PBEsol ΔSCF on HSE06 geometries run on SiO2/Si(111) (model 2), mean line of the regular Si atoms inside the Si in a stack (remark: one small model of the interface) finished: core-level Si 2p binding energy (from the valence band maximum of Si, calibrated to one measured line) = 99.62 eV